- reaction Ru(PhEt)* + O* → Ru* + cyclo[C(CH2CH3)(O)CHCHCHCHCH]* on Ru(0001), PhEt: ethylbenzene: harmonic transition-state theory on rev-vdW-DF2 (remark: this method missed its lab check on barriers; only an estimate, as no saddle converged) log₁₀(k1/s⁻¹), forward step, per site with θ = 1 for each adsorbed reactant, T = 200 °C -9.7, log₁₀(k1/s⁻¹), forward step, per site with θ = 1 for each adsorbed reactant, T = 300 °C -6.1, log₁₀(k1/s⁻¹), forward step, per site with θ = 1 for each adsorbed reactant, T = 400 °C -3.5, base-10 logarithm of the per-site reverse rate constant in s⁻¹ at 300 °C and unit coverages 3.6